First-principles data

Q: What does r²SCAN+rVV10 give for an isolated Al adatom on Al(111) with 0.25 ML of Pd substituted into the surface layer (remark: not checked against measurements; the added element's arrangement is assumed)?
A: The surface migration energy by the hopping mechanism, easiest direction is 0.531 eV.

Task: estimate the r²SCAN+rVV10 result for an isolated Ru adatom on Cu(111) whose top layer contains Ti at a fraction of 1/4 (remark: not checked against measurements; the added element's arrangement is assumed).
Answer: surface migration energy by the hopping mechanism, easiest direction 0.669 eV and E_a for exchange with a surface atom 0.499 eV